Si–Si bond rupture on H₂O attack in aqueous medium (silicon represented by the cluster Si(OH)3–SiH3), 4 further explicit waters, in pure water, associative path; PBE0-D3(BJ)/SMD//B3LYP-D4 (remark: this method missed its lab check); Gibbs energy barrier at 25 °C (largest rise from the reactants or any minimum reached first): 88.6 kJ/mol; log10 of the Eyring rate per bond in s⁻¹ (25 °C, in pure water): -2.7
aqueous cleavage of the Si-Si bond of SiH(OH)-SiH2 in the ring SiH(OH)(SiH2)3 (a cluster model of amorphous silicon) by HF2⁻, 3 further explicit waters, etchant at 1 mol/L, associative path; PBE0-D3(BJ)/SMD//B3LYP-D4 (remark: this method missed its lab check); Gibbs energy barrier at 25 °C (largest rise from the reactants or any minimum reached first): 50.3 kJ/mol; log10 of the Eyring rate per bond in s⁻¹ (25 °C, 1 mol/L of etchant): 4.0
reaction of HF with GeH(SiH3)(OH)–SiH3 (model compound for SiGe) that cleaves the Ge–Si linkage in aqueous solution, 3 further explicit waters, etchant at 1 mol/L, associative path; ωB97M-V/SMD//B3LYP-D4 (remark: this method missed its lab check; ωB97M-V's barriers for Ge and SiGe are far above those from measured etch rates); Gibbs energy barrier at 25 °C (largest rise from the reactants or any minimum reached first): 156.5 kJ/mol; log10 of the Eyring rate per bond in s⁻¹ (25 °C, 1 mol/L of etchant): -14.6; log10 of the second-order Eyring rate constant per bond in L mol⁻¹ s⁻¹ (25 °C, dilute limit): -14.6
Si–Si bond rupture on H₂O attack in aqueous medium (silicon represented by the cluster SiH(SiH3)2–SiH3), 3 further explicit waters, in pure water, direct path with no adduct; ωB97M-V/C-PCM//B3LYP-D4 (remark: this method missed its lab check); Gibbs energy barrier at 25 °C (largest rise from the reactants or any minimum reached first): 154.7 kJ/mol; log10 of the Eyring rate per bond in s⁻¹ (25 °C, in pure water): -14.3